Simulation summary

| compound | space group | theory | remark | highest-frequency Γ mode without LO–TO splitting [1/cm] |
|---|---|---|---|---|
| ScPtNiSn | F-43m | HSE | without LO-TO splitting | 231 |